1. amorphous InGaZnO4 (cooled at 270 K/ps), O atom (bonded to 1 In, 1 Ga and 2 Zn; 2.92 Å from the defect) at interstitial H (charge -1; as H on metal; nearest metals In at 1.8 Å, In at 2.8 Å, Zn at 3.1 Å, Ga at 3.1 Å and Zn at 3.3 Å): LAK on r²SCAN geometries (remark: such values missed their lab check; a learned potential made the glass; usually not the lowest form at this charge) C_Q(¹⁷O) 3.74 MHz